PBEsol predicts that Ti2SnSe6 (space group P-3m1) has a N(E) within ~0.2 eV of E_F of 0.250 states/eV per atom.
PET-MAD-S 1.6 (machine-learned potential) predicts that monoclinic ordered GeS0.2Se0.8 (space group C2/m) has a wavenumber of the lowest-lying optical phonon at the Brillouin zone centre (negative if imaginary) of -117.3 cm-1.
AM05 predicts that rock salt cadmium(II) selenide (ε_biax = -1.2% in the (110) plane) has a N(E) within ~0.2 eV of E_F of 0.300 states/eV per atom, a ⟨v_F⟩ of 4.144 10⁵ m/s, an energy difference ΔE with respect to the unstrained lattice of 2.523 meV/atom and a ⟨σ_∥⟩ (tension positive) of -1.377 GPa.
r2SCAN gives Rb2PbAs2 (space group Ibam) an electron effective mass m* of 0.19 m0.
PBEsol gives Mn4Pd4BiSb3 (space group P-43m) (remark: doubtful) a N(E) within ~0.4 eV of E_F of 0.288 states/eV per atom.
MACE-MPA-0 (machine-learned potential) gives VNbCN (space group P4/nmm) (remark: doubtful: it relaxed to a cell whose proportions differ from the given one's by over 8%) a bulk modulus B of 242 GPa.
r2SCAN+D3(BJ) gives rhombohedral tetraarsenic triselenide (As4Se3) (space group R-3m) (+1.5% [1-100] uniaxial strain, lateral dimensions fixed) an energy difference ΔE with respect to the unstrained lattice of 1.837 meV/atom and an applied uniaxial stress (σ > 0 for tension) of 1.761 GPa.
PBEsol gives hexagonal Ca2SrBr6 (space group P-62m) (remark: without LO-TO splitting) a highest Γ-point phonon frequency of 175 cm-1.
PBEsol predicts that cubic ScHfRuCo (space group F-43m) has an electron-phonon resistivity at 300 K of 7 μΩ-cm.
r2SCAN gives TaPt2Cu (space group Pmmm) a N(E) within ~0.2 eV of E_F of 0.430 states/eV per atom and a ⟨v_F⟩ of 6.353 10⁵ m/s.
PBEsol predicts that monoclinic Fe2GaB2 (space group P2/m) (remark: doubtful: it relaxed to a cell whose proportions differ from the given one's by over 8%) has a mean atomic volume of 9 Å³/atom.
HSE12 gives ScTa3Ag4 (space group I4mm) a N(E) within ~0.2 eV of E_F of 0.336 states/eV per atom.
r2SCAN+SOC gives rhombohedral Sr2PdCu (space group R3m) (-3% (11-20) biaxial strain, out-of-plane dimension fixed) a N(E) within ~0.2 eV of E_F of 0.635 states/eV per atom, a ⟨v_F⟩ of 4.872 10⁵ m/s, an energy difference ΔE with respect to the unstrained lattice of 11.38 meV/atom and a ⟨σ_∥⟩ (tension positive) of -2.020 GPa.
r2SCAN predicts that MgSeO4 (space group Pmn21) has a mean atomic volume of 12 Å³/atom.
SCAN+rVV10 predicts that monoclinic ZnInGaSnN4 (space group Pm) has a mean atomic volume of 13 Å³/atom.
PBEsol gives cubic Hg3PbS4 (space group P-43m) a static dielectric constant ε_0 of 18.
PBEsol predicts that orthorhombic TaRuRhCu (space group Pmmm) has a calculated energy band gap of 0.0 eV.
HSE06 predicts that orthorhombic LaLuAg2Cu2Zn6 (space group Imm2) (+1.6% (010) biaxial strain, out-of-plane dimension fixed) has a calculated energy band gap of 0.0 eV.
LDA gives tetragonal PbZnHg2S4 (space group I-42m) (remark: doubtful: it includes the strain energy of another functional's geometry) an E_form of -0.4 eV/atom.
LDA gives MnFePt4Ni4 (space group P2/m) (remark: not the ground state; doubtful: it includes the strain energy of another functional's geometry) an E_form of 0.1 eV/atom.
r2SCAN+rVV10+SOC gives monoclinic As2SSe2 (space group C2/m) a mean atomic volume of 22 Å³/atom.
r2SCAN gives tetragonal RbKAu4P2 (space group I-4) (remark: without LO-TO splitting) a highest Γ-point phonon frequency of 461 cm-1.
r2SCAN gives AgTlI2 (space group I4/mcm) (at 1 GPa) a calculated direct band gap of 1.810 eV.
HSE06 gives rhombohedral Li3AgCl4 (space group R3m) (+2% (0001) biaxial strain, out-of-plane dimension fixed) a calculated energy band gap of 4.2 eV.